CePt2 [Fd-3m]; r²SCAN0; spin contribution to the Ce magnetic moment 1.01 μB
CeNaP₂Se₆ [P2₁/c, monoclinic]; SCAN; spin contribution to the Ce magnetic moment 1.01 μB
CeTe3 [Cmcm]; PBE+D3; spin contribution to the Ce magnetic moment 0.71 μB
CeCoIn5 [P4/mmm]; revTPSS; spin contribution to the Ce magnetic moment 0.69 μB; spin contribution to the Co magnetic moment 0.07 μB